DFT-r2SCAN run on Sr4Ru3O10 (Cmce) finished: elongation of the Wulff polyhedron = 1, Wulff shape flatness = 1.514, percentage area of the main crystallographic form in the equilibrium habit = 45 %, surface energy weighted by Wulff facet area fractions = 1.00 J/m², E_f of a 5 nm nanoparticle = -2.068 eV atom⁻¹, Wadell sphericity of the Wulff polyhedron = 0.85
DFT-r2SCAN run on Zr3GeN (Cmcm) finished: elongation of the Wulff polyhedron = 1.18, Wulff shape flatness = 1.03, percentage area of the main crystallographic form in the equilibrium habit = 45.6 %, surface energy weighted by Wulff facet area fractions = 1.87 J/m², E_f of a 5 nm nanoparticle = -1.047 eV atom⁻¹, Wadell sphericity of the Wulff polyhedron = 0.92
r2SCAN+rVV10 run on Lu3Ru2Cd (P4/mmm) finished: elongation of the Wulff polyhedron = 1, Wulff shape flatness = 1.5, percentage area of the main crystallographic form in the equilibrium habit = 32 %, surface energy weighted by Wulff facet area fractions = 1.63 J/m², E_f of a 5 nm nanoparticle = -0.228 eV atom⁻¹, Wadell sphericity of the Wulff polyhedron = 0.92
DFT-r2SCAN run on TiCoNi2 (Amm2) finished: elongation of the Wulff polyhedron = 1.002, Wulff shape flatness = 1.04, surface energy weighted by Wulff facet area fractions = 2.59 J/m², E_f of a 5 nm nanoparticle = -0.114 eV atom⁻¹, Wadell sphericity of the Wulff polyhedron = 0.96
r2SCAN+D4 run on Sb8Te9 (R-3m) finished: elongation of the Wulff polyhedron = 1, Wulff shape flatness = 2.58, percentage area of the main crystallographic form in the equilibrium habit = 55 %, surface energy weighted by Wulff facet area fractions = 0.25 J/m², E_f of a 5 nm nanoparticle = -0.034 eV atom⁻¹, Wadell sphericity of the Wulff polyhedron = 0.78
DFT-r2SCAN run on MgSc2S4 (Fd-3m) (remark: with most of the surface rearranged) finished: elongation of the Wulff polyhedron = 1, Wulff shape flatness = 1, percentage area of the main crystallographic form in the equilibrium habit = 66 %, surface energy weighted by Wulff facet area fractions = 0.703 J/m², E_f of a 5 nm nanoparticle = -1.936 eV atom⁻¹, Wadell sphericity of the Wulff polyhedron = 0.90
DFT-r2SCAN run on corundum-type Mg4Ta2O9 (P-3c1) finished: elongation of the Wulff polyhedron = 1, Wulff shape flatness = 1.05, percentage area of the main crystallographic form in the equilibrium habit = 45 %, surface energy weighted by Wulff facet area fractions = 1.31 J/m², E_f of a 5 nm nanoparticle = -2.983 eV atom⁻¹, Wadell sphericity of the Wulff polyhedron = 0.92
r2SCAN+U run on Sr2NbMoO6 (C2/m) finished: elongation of the Wulff polyhedron = 1.009, Wulff shape flatness = 1.06, percentage area of the main crystallographic form in the equilibrium habit = 26 %, surface energy weighted by Wulff facet area fractions = 1.38 J/m², E_f of a 5 nm nanoparticle = -2.881 eV atom⁻¹, Wadell sphericity of the Wulff polyhedron = 0.94
r2SCAN+rVV10 run on Cu8Al3 (C2/m) finished: elongation of the Wulff polyhedron = 1.03, Wulff shape flatness = 1, surface energy weighted by Wulff facet area fractions = 1.789 J/m², E_f of a 5 nm nanoparticle = -0.022 eV atom⁻¹, Wadell sphericity of the Wulff polyhedron = 0.92
r2SCAN+rVV10 run on Ca2Hf7O16 (R-3) finished: elongation of the Wulff polyhedron = 1.17, Wulff shape flatness = 1, percentage area of the main crystallographic form in the equilibrium habit = 77 %, surface energy weighted by Wulff facet area fractions = 1.344 J/m², E_f of a 5 nm nanoparticle = -3.656 eV atom⁻¹, Wadell sphericity of the Wulff polyhedron = 0.86
DFT-r2SCAN run on Ca2RhCu3 (R-3m) finished: elongation of the Wulff polyhedron = 1.09, Wulff shape flatness = 1, percentage area of the main crystallographic form in the equilibrium habit = 18 %, surface energy weighted by Wulff facet area fractions = 1.08 J/m², E_f of a 5 nm nanoparticle = -0.120 eV atom⁻¹, Wadell sphericity of the Wulff polyhedron = 0.98
DFT-r2SCAN run on orthorhombic calcium ferrate(IV) finished: elongation of the Wulff polyhedron = 1.04, Wulff shape flatness = 1.014, surface energy weighted by Wulff facet area fractions = 1.01 J/m², E_f of a 5 nm nanoparticle = -2.189 eV atom⁻¹, Wadell sphericity of the Wulff polyhedron = 0.92
DFT-r2SCAN run on Hf2Zr8MnBi5 (I422) finished: elongation of the Wulff polyhedron = 1.03, Wulff shape flatness = 1, percentage area of the main crystallographic form in the equilibrium habit = 24 %, surface energy weighted by Wulff facet area fractions = 1.30 J/m², E_f of a 5 nm nanoparticle = -0.147 eV atom⁻¹, Wadell sphericity of the Wulff polyhedron = 0.97
r2SCAN+rVV10 run on Li3CeBi2 (P-3m1) finished: elongation of the Wulff polyhedron = 1, Wulff shape flatness = 1.19, percentage area of the main crystallographic form in the equilibrium habit = 72 %, surface energy weighted by Wulff facet area fractions = 0.631 J/m², E_f of a 5 nm nanoparticle = -0.699 eV atom⁻¹, Wadell sphericity of the Wulff polyhedron = 0.86
r2SCAN+rVV10 run on perovskite dysprosium chromite finished: elongation of the Wulff polyhedron = 1, Wulff shape flatness = 1.04, surface energy weighted by Wulff facet area fractions = 2.05 J/m², E_f of a 5 nm nanoparticle = -3.133 eV atom⁻¹
DFT-r2SCAN run on β-tungsten monoboride (Cmcm) finished: elongation of the Wulff polyhedron = 1.05, Wulff shape flatness = 1.06, percentage area of the main crystallographic form in the equilibrium habit = 65 %, surface energy weighted by Wulff facet area fractions = 2.43 J/m², E_f of a 5 nm nanoparticle = -0.155 eV atom⁻¹, Wadell sphericity of the Wulff polyhedron = 0.90
DFT-r2SCAN run on Fe7Ir (P-6m2) finished: elongation of the Wulff polyhedron = 1.02, Wulff shape flatness = 1, percentage area of the main crystallographic form in the equilibrium habit = 27 %, surface energy weighted by Wulff facet area fractions = 2.15 J/m², E_f of a 5 nm nanoparticle = 0.296 eV atom⁻¹, Wadell sphericity of the Wulff polyhedron = 0.98
DFT-r2SCAN run on NaTa3N5 (Cmcm) finished: elongation of the Wulff polyhedron = 1.05, Wulff shape flatness = 1.19, percentage area of the main crystallographic form in the equilibrium habit = 27 %, surface energy weighted by Wulff facet area fractions = 1.193 J/m², E_f of a 5 nm nanoparticle = -1.056 eV atom⁻¹, Wadell sphericity of the Wulff polyhedron = 0.91
r2SCAN+rVV10 run on Ta3S2 (Aem2) finished: elongation of the Wulff polyhedron = 1.71, Wulff shape flatness = 2.48, percentage area of the main crystallographic form in the equilibrium habit = 58 %, surface energy weighted by Wulff facet area fractions = 0.825 J/m², E_f of a 5 nm nanoparticle = -0.732 eV atom⁻¹, Wadell sphericity of the Wulff polyhedron = 0.71
DFT-r2SCAN run on Y3InN2 (P63/mmc) finished: elongation of the Wulff polyhedron = 1.4, Wulff shape flatness = 1, percentage area of the main crystallographic form in the equilibrium habit = 45 %, surface energy weighted by Wulff facet area fractions = 1.23 J/m², E_f of a 5 nm nanoparticle = -1.280 eV atom⁻¹, Wadell sphericity of the Wulff polyhedron = 0.92
r2SCAN+D4 run on SbTe2 (P-3m1) finished: elongation of the Wulff polyhedron = 1, Wulff shape flatness = 1.16, E_f of a 5 nm nanoparticle = 0.012 eV atom⁻¹, Wadell sphericity of the Wulff polyhedron = 0.95
DFT-r2SCAN run on Y4N3 (R-3m) finished: elongation of the Wulff polyhedron = 1, Wulff shape flatness = 1.1, surface energy weighted by Wulff facet area fractions = 1.138 J/m², E_f of a 5 nm nanoparticle = -1.485 eV atom⁻¹, Wadell sphericity of the Wulff polyhedron = 0.85
optB86b-vdW run on LiCuAl2Te4 (I-4) finished: elongation of the Wulff polyhedron = 1.205, Wulff shape flatness = 1, percentage area of the main crystallographic form in the equilibrium habit = 45 %, surface energy weighted by Wulff facet area fractions = 0.50 J/m², E_f of a 5 nm nanoparticle = -0.385 eV atom⁻¹, Wadell sphericity of the Wulff polyhedron = 0.92
DFT-r2SCAN run on Hf3Pd2PtGa3 (P-6) finished: elongation of the Wulff polyhedron = 1, Wulff shape flatness = 1.07, surface energy weighted by Wulff facet area fractions = 1.80 J/m², E_f of a 5 nm nanoparticle = -0.617 eV atom⁻¹, Wadell sphericity of the Wulff polyhedron = 0.96